First-principles data

r2SCAN + T-matrix gives sodium incorporated on the boron sublattice in c-boron nitride (charge state +1, 3 unpaired electrons) (remark: not checked against measurements; the defect's scattering is probably a little low; a charged defect's resonance can depend on the cell's size; leaves out scattering by the defect's spin or reorientation) a lowest phonon scattering resonance frequency (sharp or broad) from phase-shift analysis of 5.2 THz.
PBEsol (partly with r2SCAN force constants) + T-matrix predicts that potassium incorporated on the carbon sublattice in 4H-carborundum (space group P6$_{3}$mc, No. 186) (4H structure, defect on C_h with net charge +1 and 2 unpaired electrons) (remark: not checked against measurements; the defect's scattering is probably a little low; a charged defect's resonance can depend on the cell's size; leaves out scattering by the defect's spin or reorientation; from a small supercell, whose images affect the defect strongly; sensitive to a small gap between the defect's levels) has a lowest phonon scattering resonance frequency (sharp or broad) from phase-shift analysis of 2.9 THz.
PBEsol (partly with r2SCAN force constants) + T-matrix predicts that Ir on Al's site in wurtzite AlN (space group P63mc) (charge -1, 3 unpaired electrons) (remark: not checked against measurements; the defect's scattering is probably a little low; a charged defect's resonance can depend on the cell's size; leaves out scattering by the defect's spin or reorientation) has a lowest phonon scattering resonance frequency (sharp or broad) from phase-shift analysis of 1.7 THz.
PBEsol (partly with r2SCAN force constants) + T-matrix gives antimony incorporated on the gallium sublattice in ZnInGaO$_{4}$ (IGZO) (space group R3m, No. 160) (ordered model, charge q = 0) (remark: not checked against measurements; the real, disordered material conducts heat much less well) a lowest phonon scattering resonance frequency (sharp or broad) from phase-shift analysis of 1.5 THz.
r2SCAN + T-matrix gives calcium incorporated on the silicon sublattice in zinc-blende Ge$_{0.5}$Si$_{0.5}$ (ordered model, q = -2, Ca relaxed off-site) (remark: not checked against measurements; the real, disordered material conducts heat much less well) a lowest phonon scattering resonance frequency (sharp or broad) from phase-shift analysis of 1.8 THz.
HSE06 (partly with r2SCAN force constants) + T-matrix gives strontium incorporated on the gallium sublattice in cubic gallium monoarsenide (net charge -1, off-centre Sr in the optimised geometry) (remark: not checked against measurements; the defect's scattering is probably a little low; a charged defect's resonance can depend on the cell's size; from a small supercell, whose images affect the defect strongly) a lowest phonon scattering resonance frequency (sharp or broad) from phase-shift analysis of 1.1 THz.
HSE06 (partly with r2SCAN force constants) + T-matrix predicts that K on Ga's site in β-Ga2O3 (space group C2/m) (octahedral Ga site, charge -2) (remark: not checked against measurements; the defect's scattering is probably a little low; a charged defect's resonance can depend on the cell's size) has a lowest phonon scattering resonance frequency (sharp or broad) from phase-shift analysis of 2.9 THz.
PBEsol (partly with r2SCAN force constants) + T-matrix predicts that Cr on B's site in cubic BAs (space group F-43m) (charge +1, 2 unpaired electrons) (remark: not checked against measurements; leaves out scattering by the defect's spin or reorientation; from a small supercell, whose images affect the defect strongly) has a lowest phonon scattering resonance frequency (sharp or broad) from phase-shift analysis of 2.8 THz.